First-principles data

Ti₂Zr₄HfN₇ (R3m), C at the N position (C_N) (site 2 of 7), C doping level: 14.3% | HSE06 hybrid DFT | electronic density of states near the Fermi level (within about 0.4 eV): 0.284 states/eV per atom